Compound  Space group  Method  Calculated absorption edge offset above E_g [eV]  Photon energy at which the direct absorption coefficient reaches 10 μm⁻¹ [eV]  Direct absorption coefficient at 589 nm [per μm]  η_max of an ideal 0.5 μm thick solar cell (direct transitions only) [%]
Ca3UP4  P2/c  r²SCAN shifted to the HSE06 gap  0.17  1.78  33  26.1